Calculated properties

When scandium-doped HfO₂, monoclinic P21/c polymorph, 6.25% cation-site substitution, 1.56% of O sites vacant as compensation (clamped to the polar phase's (001) plane at +2% biaxial strain, in its own lowest orientation, one quasi-random Hf30Sc2O63 cell) is calculated with r²SCAN+rVV10, the volume per cation is 34.40 Å^3 and the σ_in-plane, mean (+ tensile, − compressive) is 0.0 GPa.
When Hf₀.₅Zr₀.₅O₂:Ge (Pca2₁, Ge on 6.25% of cation sites) ((001) film at -1% biaxial strain, one quasi-random Hf15Zr15Ge2O64 cell, uniform polarization reversal through the tetragonal structure) is calculated with r²SCAN+rVV10, the transition-state volume per cation is 33.05 Å^3 and the theoretical band gap (at the transition state) is 4.57 eV.